According to hybrid DFT (HSE06), an O atom (bonded to 1 Ga at 1.97 Å, 2 Zn at 1.99 to 2.04 Å and 1 In at 2.36 Å; 2.9 Å from the defect's centre; 3.3 Å into the amorphous InGaZnO4 from the interface) at Cu on Ga's site with added H (charge -1; 3.7 Å into the amorphous InGaZnO4 from the interface) in a stack of amorphous InGaZnO4 capped with amorphous SiO2 (model no. 2) (remark: one small model of the interface; includes a wider rearrangement of the stack; a lower structure may be missing) has an IAO partial charge on O in the ground state of -1.06 e.

At the hybrid DFT (HSE06) level, an O atom (bonded to 2 Si at 1.64 Å with an angle of 138°; 2.5 Å from the defect's centre; 0.1 Å into the Si0.75Ge0.25 from the Si0.75Ge0.25/SiO2 interface at the channel's lower face) at interstitial H (charge 0; spin moment 1 μB; 1.4 Å into the amorphous SiO2 from the Si0.75Ge0.25/SiO2 interface at the channel's lower face) in a stack of HfO2/SiO2/strained-Si0.75Ge0.25(001) stack (Si in-plane lattice parameter) (remark: one small model of the interface; the alloy is an ordered stand-in) shows an IAO partial charge on O in the ground state of -0.90 e.

According to hybrid DFT (HSE06), an added O atom (bonded to 2 Si at 1.61 to 1.62 Å with an angle of 157°; 4.1 Å into the amorphous SiO2 from the interface) at interstitial O (charge -1; spin moment 1 μB; 4.1 Å into the amorphous SiO2 from the interface) in a stack of (001)Si/SiO2 structure at 1.5% equibiaxial compressive strain (remark: one small model of the interface; includes a wider rearrangement of the stack; atoms move off their sites; a lower structure may be missing) has an IAO partial charge on O in the ground state of -0.93 e.

According to hybrid DFT (HSE06), an O atom (bonded to 2 Zn at 1.87 to 1.92 Å and 1 In at 2.03 Å; 2.5 Å from the defect's centre; 0.4 Å into the amorphous InGaZnO4 from the interface) at an O vacancy (charge +2; 2.4 Å into the amorphous InGaZnO4 from the interface) in a stack of amorphous HfO2/amorphous InGaZnO4 heterostructure (remark: one small model of the interface; includes a wider rearrangement of the stack; atoms move off their sites) has an IAO partial charge on O in the ground state of -1.13 e.

At the hybrid DFT (HSE06) level, an O atom (bonded to 4 Hf at 2.11 to 2.53 Å; 4.5 Å from the defect's centre; 3.4 Å into the amorphous HfO2 from the other interface) at an O vacancy (charge +2; 4.1 Å into the amorphous HfO2 from the interface) in a stack of amorphous HfO2 on amorphous Al2O3 (remark: one small model of the interface) shows an IAO partial charge on O in the ground state of -0.80 e.